{"compound": "H-covered Ge(110) with one adatom bound to each topmost Ge", "system": "etch step (*Ge)(*GeH)2Ge(OCH3) + HF(g) → (*Ge)(*GeH)GeF(OCH3) + *GeH2 (HF breaking the Ge-Ge chain bond), cell area 1.36 nm²", "method": "r2SCAN+rVV10", "newly formed Ge–F bond distance in the product state [Å]": 1.78, "newly formed Ge–H bond distance in the product state [Å]": 1.54}
{"compound": "Si0.5Ge0.5(100)-(2×1), with one H on each dimer atom", "system": "etch step (*Ge)(*Si)(*SiH)GeH + HF(g) → (*Ge)(*Si)GeHF + *SiH2 (HF breaking the Ge-Si dimer bond), at the Ge that starts bonded to H at 1.54, Si at 2.40, Si at 2.46 and Ge at 2.44 Å, whose 2.46 Å bond breaks, 1.22 nm² cell", "method": "r2SCAN+rVV10", "remark": "one random arrangement of the alloy", "newly formed Ge–F bond distance in the product state [Å]": 1.77, "newly formed Si–H bond distance in the product state [Å]": 1.48}